Simulation summary

At the MACE-MPA-0 (machine-learned potential) level, AuBiO2 (P4mm) (remark: doubtful: it relaxed to a cell whose proportions differ from the given one's by over 8%) shows an E_form of -0.5 eV atom⁻¹.
At the GGA-PBEsol level, 51R-silicon carbide (R3m) (under uniaxial strain of +1.5% in the [0001] direction) shows a CBM effective mass of 0.49 m_e. Experiment gives unstrained SiC (alpha, wurtzite, P63mc) an electron mass of 0.6 m_e (300 K).